When TiCr₂Pd₉ in No. 123 is calculated with r2SCAN, the elastic modulus C13 is 143.0 GPa, the elastic modulus C33 is 225.5 GPa, the elastic modulus C44 is 95.03 GPa, the largest atomic spin magnetic moment is 3.452 Bohr magnetons, the Poisson's ratio (Voigt–Reuss–Hill average) is 0.325 and the vL (polycrystal) is 5.023 km s⁻¹.